Simulation summary

Task: estimate the scalar-relativistic Hartree-Fock result for the bromine–niobium neutral-atom pair in isolation (lowest state found, E(AB) − E(A) − E(B)) (remark: not checked against measurements).
Answer: pair potential V(r) at r = 0.3 Å 9051.4 eV, pair potential V(r) at r = 0.35 Å 6050.2 eV, pair potential V(r) at r = 0.4 Å 4212.2 eV, pair potential V(r) at r = 0.45 Å 3065.4 eV, pair potential V(r) at r = 0.5 Å 2230.3 eV and pair potential V(r) at r = 0.6 Å 1189.6 eV

Task: estimate the scalar-relativistic Hartree-Fock result for an isolated pair of neutral Sc and Lu atoms (lowest electronic state found, relative to the separate atoms) (remark: not checked against measurements).
Answer: pair potential V(r) at r = 0.7 Å 605.2 eV, pair potential V(r) at r = 0.8 Å 361.7 eV, pair potential V(r) at r = 0.9 Å 223.3 eV, pair potential V(r) at r = 1 Å 142.6 eV, pair potential V(r) at r = 1.1 Å 92.90 eV and pair potential V(r) at r = 1.2 Å 62.43 eV